DFT results

We ran PBEsol on a (100)-oriented film of CaZn₂GaSi (about 8 Å thick (on the ordered crystal's own axes), with Sr for the outermost Ca) and found that its average nearest-neighbour interatomic distance is 2.646 Å, its thickness t measured between outermost atomic centres is 6.557 Å and its first-neighbor distance from a substitutional site to the film's host atoms is 3.265 Å.

We ran r2SCAN on the (001) surface of Y4CTe2 in C2/m (21.8 Å film) and found that its work function φ is 2.73 eV.

We ran PBEsol on the (100) surface of CoGaGe in P4/nmm (3.9 Å film) and found that its electronic density of states near the Fermi level (within about 0.2 eV) is 1.094 states/eV per atom and its DOS spin polarization near E_F is -15.19 %.

We ran HSEsol on wurtzite SiGe in P63mc and found that its computed energy gap is 0.91 eV. In the lab, Si0.5Ge0.5 (alloy, amorphous) shows an optical gap of 1.45 eV (film, hydrogenated a-Si,Ge:H, about 50 at.% Ge, glow discharge, Tauc plot).

We ran r2SCAN on V₄Au₂CN in P3̄m1, trigonal and found that its electronic density of states near the Fermi level (within about 0.4 eV) is 0.656 states/eV per atom.

When arsenic-site antimony (site 2 of 3) in InAl₅N₃As₃ in Cm, monoclinic (11.1% Sb) is calculated with r2SCAN, the length of lattice vector a is 13.39 Å, the length of lattice vector b is 3.647 Å, the length of lattice vector c is 8.617 Å, the ⟨d⟩ from the doped site to its 4 NNs is 2.536 Å and the change in cell volume per atom is 1.648 %.

When the (101̄0) facet of U₂Co₃Si in P6₃/mmc, hexagonal (8.7 Å film) is calculated with LDA, the electronic density of states near the Fermi level (within about 0.2 eV) is 1.700 states/eV per atom, the DOS spin polarization near E_F is 14.03 % and the maximum local spin moment is 1.113 μ_B.

When the (110) facet of elpasolite K₂NaCrF₆ (11.7 Å film) is calculated with HISS, the ionisation energy is 8.12 eV.